PBEsol gives Ge_i× in VGeO4 in I-4, no. 82 (periodic cell with 30 atoms) a DOS near E_F (about ±0.4 eV) of 0.326 states/eV per atom, a degree of spin polarisation around E_F of 96.46 %, a total magnetization of the cell of 7 μB and a largest on-site spin moment of 1.332 μB.
HISS gives rock-salt InSe in Fm-3m a DOS near E_F (about ±0.4 eV) of 0.380 states/eV per atom.
r²SCAN gives Cd6Sn2S4Te3Se in Fmm2, no. 42 a volume per atom of 24.6 Å^3/atom.
PBEsol predicts that Pt_Zn× in LaPt2Zn4 in P42/mnm, no. 136 (periodic cell with 28 atoms) has a DOS near E_F (about ±0.4 eV) of 0.390 states/eV per atom.
HSE06 predicts that Ge_Al in LaCo4Al in P-6m2, no. 187 (substitution level 1/6) (remark: doubtful: the cell isn't fully relaxed) has a substitutional energy of -2.68 eV.
r²SCAN gives Ba_La× in BaLaAgS3 in C2/m, no. 12 (36-atom cell, μ_i = μ_i(pure element)) a defect formation energy of 2.26 eV.
HSE06 predicts that ZrIrP(10-10) in P-62m, no. 189 (slab thickness = 16.6 Å) has a calculated band gap of 0.00 eV.
PBEsol gives Ru_Nb in fergusonite LaNbO4 in C2/c, no. 15 (doped with 25% ruthenium) a total magnetization of the cell of 1 μB and a largest on-site spin moment of 0.504 μB.
HSE03+SOC gives BaScAu(101) in P4/nmm, no. 129 (slab thickness = 12.1 Å) a calculated band gap of 0.00 eV.
optB88-vdW gives a neutral Ir vacancy (5-fold site) in La2Ir3NiP4 in P-4m2 (40-atom cell) a DOS near E_F (about ±0.4 eV) of 0.498 states/eV per atom.
r²SCAN predicts that Au_Si in β-Lu2Si2O7 (substitution level 1/6) has a total magnetization of the cell of 1 μB and a largest on-site spin moment of 0.480 μB.
PET-OMat-S (machine-learned potential) gives YScSe2 in P-3m1, no. 164 an elastic stiffness c44 of 67.29 GPa, a Poisson's ratio from the Hill-averaged bulk and shear moduli of 0.279, a polycrystalline longitudinal elastic wave velocity v_l of 5.013 km s⁻¹, a polycrystalline transverse sound velocity of 2.775 km s⁻¹ and a Debye temperature from elastic constants of 324.7 K.